Simulation summary

DFT-r2SCAN run on ScYO2Se (space group P2_1/m), temp. 600 K finished: κ-weighted median phonon group velocity for transport along the least conductive direction = 2.1 km s⁻¹, median heat-carrier lifetime in the least thermally conductive direction = 6.6 ps
r²SCAN+rVV10 run on CrSbS3 (space group Pnma), temp. 600 K finished: median speed of heat-carrying phonons along the highest-κ direction = 2.0 km s⁻¹, median lifetime of the phonons responsible for heat conduction along the easiest heat-flow direction = 3.1 ps
r²SCAN+U run on V4Cs2O9 (space group P4_2/m), temp. 600 K finished: κ-weighted median phonon group velocity for transport along the least conductive direction = 1.3 km s⁻¹, median heat-carrier lifetime in the least thermally conductive direction = 3.1 ps
DFT-r2SCAN run on ordered GeTe0.5S0.5 (space group P2_1/m), temp. 300 K finished: κ-weighted median phonon group velocity for transport along the least conductive direction = 0.90 km s⁻¹, median heat-carrier lifetime in the least thermally conductive direction = 3.5 ps
DFT-r2SCAN run on Te2O5 (space group P2_1), temp. 300 K finished: κ-weighted median phonon group velocity for transport along the least conductive direction = 1.4 km s⁻¹, median heat-carrier lifetime in the least thermally conductive direction = 21 ps
DFT-r2SCAN run on MnLaN2 (space group Pmmn), temp. 600 K finished: κ-weighted median phonon group velocity for transport along the least conductive direction = 2.8 km s⁻¹, median heat-carrier lifetime in the least thermally conductive direction = 13 ps
DFT-r2SCAN run on Bi2WO6 (space group Pca21), at 300 K finished: median speed of heat-carrying phonons along the highest-κ direction = 1.6 km s⁻¹, median lifetime of the phonons responsible for heat conduction along the easiest heat-flow direction = 1.8 ps
DFT-r2SCAN run on Sr6Fe(CN2)2N3 (space group P21212), at 300 K finished: κ-weighted median phonon group velocity for transport along the least conductive direction = 1.7 km s⁻¹, median heat-carrier lifetime in the least thermally conductive direction = 7.2 ps